First-principles data

atomic chlorine on the bare Au(111) surface (coverage 0.86 per nm²) was studied in rev-vdW-DF2 (remark: the real surface's reconstruction is left out), where its shortest bond length between an Cl atom of the adsorbate and an Au atom of the surface equals 2.66 Å.